First-principles data

With r2SCAN, we obtain for LaNiZn2Ga in Imm2 a ρ × λ (worst axis) of 19.3 ×10⁻¹⁶ Ω m². With r2SCAN, we obtain for Zr12ZnIn3 in P4/mmm a ρ × λ (worst axis) of 16.0 ×10⁻¹⁶ Ω m².